HSE06 ΔSCF on r2SCAN geometries gives an In atom (neighbours O at 2.05, 2.12, 2.14 and 2.26 Å; H at 1.85 Å; nearest metal Zn at 3.09 Å; 1.85 Å from the defect) at an O vacancy holding one H (charge -1; as H on metal; the missing O was bonded to 2 In and 1 Ga; nearest metals Ga at 1.9 Å, In at 2.0 Å, In at 2.2 Å, Zn at 3.3 Å and Zn at 3.4 Å) in low-density amorphous InGaZnO4 (4.75 g/cm³) (remark: not checked against measurements; a learned potential made the glass; the structure isn't a minimum in HSE06; metals trap two of the electrons, and in HSE06 such forms are almost never as stable as charge +1; without the cell's charged background, about 0.2 eV higher per unit of positive charge) a ΔBE(In 3d) relative to the In mean in the defect-free film of 0.33 eV.